First-principles data

Formula & Space group & Method & Result \\
\hline
EuNi2Si2 & I4/mmm & DFT (r2SCAN) & Ni NQCC (absolute value) 2.19 MHz; max. NQR freq. (Ni) 1.10 MHz; main component Vzz of the EFG tensor at Si 2.93 ×10²¹ V/m²; Si-site field-gradient asymmetry parameter 0.00 \\
Pt2CoCs2Se4 & Fmmm & r2SCAN+rVV10 & Co NQCC (absolute value) 113 MHz; max. NQR freq. (Co) 24.1 MHz; main component Vzz of the EFG tensor at Se -11.8 ×10²¹ V/m²; Se-site field-gradient asymmetry parameter 0.79 \\
CoTbH6 & R-3m & DFT (r2SCAN) & H NQCC (absolute value) 0.076 MHz; max. NQR freq. (H) 0.065 MHz \\
La2AlGe2 & C2/c & DFT (r2SCAN) & Al NQCC (absolute value) 3.98 MHz; max. NQR freq. (Al) 1.06 MHz; main component Vzz of the EFG tensor at Ge 13.9 ×10²¹ V/m²; Ge-site field-gradient asymmetry parameter 0.82; Ge NQCC (absolute value) 65.8 MHz; max. NQR freq. (Ge) 10.3 MHz \\
PtNiSbO6 & P42nm & r2SCAN+U & Sb NQCC (absolute value) 73.3 MHz; max. NQR freq. (Sb) 21.4 MHz \\
Ca2MnVO6 & P21/m & r2SCAN+U & V NQCC (absolute value) 7.62 MHz; max. NQR freq. (V) 1.62 MHz \\
ZrNaCsSe3 & Cmcm & r2SCAN+rVV10 & Na NQCC (absolute value) 0.596 MHz; max. NQR freq. (Na) 0.309 MHz; main component Vzz of the EFG tensor at Zr 3.80 ×10²¹ V/m²; Zr-site field-gradient asymmetry parameter 0.36; Zr NQCC (absolute value) 16.2 MHz; max. NQR freq. (Zr) 4.74 MHz \\
SnCa2BaI8 & P2/m & r2SCAN+rVV10 & Ca NQCC (absolute value) 0.452 MHz; max. NQR freq. (Ca) 0.092 MHz; main component Vzz of the EFG tensor at Sn 3.42 ×10²¹ V/m²; Sn-site field-gradient asymmetry parameter 0.40 \\
Ba2Mg2As2O & C2/m & DFT (r2SCAN) & Mg NQCC (absolute value) 6.75 MHz; max. NQR freq. (Mg) 1.90 MHz; main component Vzz of the EFG tensor at As 1.55 ×10²¹ V/m²; As-site field-gradient asymmetry parameter 0.86; As NQCC (absolute value) 11.6 MHz; max. NQR freq. (As) 6.50 MHz \\
ScTiSi2 & Amm2 & DFT (r2SCAN) & Ti NQCC (absolute value) 4.74 MHz; max. NQR freq. (Ti) 0.963 MHz \\
Tc2CaO8 & P-3m1 & r2SCAN+rVV10 & Tc NQCC (absolute value) 13.3 MHz; max. NQR freq. (Tc) 2.22 MHz \\
Mo4NbTi & Cmmm & DFT (r2SCAN) & Nb NQCC (absolute value) 4.08 MHz; max. NQR freq. (Nb) 0.651 MHz \\